Computed values

Mo$_3$Ta$_2$ [R-3m] by EAM (force field) → volume 16.5 Å³ per atom
AlFe$_{14}$Si [P4/mmm] by r2SCAN+rVV10 → density of states within about 0.4 eV of the Fermi level 0.581 states/eV per atom, spin polarisation near the Fermi level -38.81 %, largest spin moment on one atom 2.803 μB
Co$_3$Ni$_8$ [C2/m], (100) face, 7.5 Å film by LDA (VWN) (remark: doubtful: it includes the strain energy of another functional's geometry) → surface energy 3.06 J/m²
Ge$_4$Mg$_7$Pb [Imm2], middle pair by LAK (remark: doubtful: it includes the strain energy of another functional's geometry) → interaction energy of the pair (negative for attraction) -0.820 eV
Ba$_2$Bi$_2$Mg [Ibam] by HSE → calculated band gap 1.10 eV
Ni2InSn3 [Pn-3m] by GGA-PBEsol (remark: doubtful) → energy of mixing from NiSn2 and NiIn2 in the Fm-3m structure -26.54 meV/atom
SrGa6 [P4/nbm] by GGA-PBEsol → lattice constant a 6.038 Å, lattice constant c 7.779 Å, density 5.926 g/cm³, mean distance to the nearest neighbour 2.600 Å, shortest distance between two atoms 2.463 Å
tungsten diarsenide [C2/m] by r²SCAN → density of states within about 0.4 eV of the Fermi level 0.378 states/eV per atom
CdCl$_6$V$_2$ [C2/m] by rVV10 (remark: not the ground state) → shear modulus (Hill average) 12.73 GPa, Young's modulus (Hill average) 33.03 GPa, largest spin moment on one atom 2.564 μB, Poisson's ratio (Hill average) 0.297
Al$_3$Ti$_2$, (100) thin film, about 8 Å thick ({110} on the underlying cubic axes), with Mg for the outermost Al by r²SCAN → density of states within about 0.2 eV of the Fermi level 0.946 states/eV per atom
AgAsSe$_4$Tl$_2$ [P1], neutral H at an interstitial site, 32-atom cell, from the pure elements by MS1 (remark: doubtful: it includes the strain energy of another functional's geometry) → defect formation energy 1.32 eV
AsCsMn [P4/nmm] by GGA-PBEsol → largest spin moment on one atom 3.295 μB
MoN$_6$Zr$_3$ [Cmc2$_1$] by HSE → calculated band gap 2.53 eV
Cr$_2$Rh$_3$Zn [P4/mmm], (101) face, 8.5 Å film by HSE → net moment 1.11 μB per atom
B11 TiAg [P4/nmm] by LDA → density of states within about 0.4 eV of the Fermi level 0.609 states/eV per atom
dimolybdenum carbide [P-31m], substitutional N on the C site (site 1 of 2), 1 in 9 by SevenNet-l3i5 (machine-learned potential) → substitution energy -0.60 eV
GaRu$_2$Sc$_4$Zn [R-3m] by r2SCAN+rVV10 (remark: doubtful: it includes the strain energy of another functional's geometry) → energy of formation -0.60 eV per atom
Ir7Rh2 [P-31m] by r²SCAN → density of states within about 0.2 eV of the Fermi level 0.984 states/eV per atom
InMg$_2$N [P6$_3$/mmc], (11-20) face, 6.4 Å film by HSE (remark: doubtful: it includes the strain energy of another functional's geometry) → surface energy 1.15 J/m²
As$_3$In$_8$PSb$_4$ [Pm], neutral antisite As on the Sb sublattice (site 4 of 4), 32-atom cell, from the pure elements by r2SCAN+SOC (remark: doubtful: it includes the strain energy of another functional's geometry) → defect formation energy -0.29 eV
AsAuLa [P3m1], neutral C at an interstitial site, 27-atom cell by vdW-DF-C09 → density of states within about 0.4 eV of the Fermi level 0.452 states/eV per atom
α-cobalt [P6$_3$/mmc], Re substitutional, 1 in 36 by GGA-PBEsol → lattice constant a 2.465 Å, lattice constant c 3.968 Å, mean distance from the doped site to its 12 nearest neighbours 2.477 Å, change in volume per atom 0.506 %
Ba2Ca2PBiO [I4mm], neutral Ba vacancy (14-fold site), 35-atom cell by HSE (remark: doubtful: the moment doesn't fit the electron count, so bands are partly filled on this k-mesh) → calculated widest gap near the Fermi level 1.050 eV, calculated gap between filled and empty levels 0.000 eV, net spin moment of the cell 1 μB, largest spin moment on one atom 0.301 μB
NiPtRuV [Pmmm], substitutional Nb on the vanadium site, 1 in 8 by GGA-PBEsol → density of states within about 0.4 eV of the Fermi level 0.920 states/eV per atom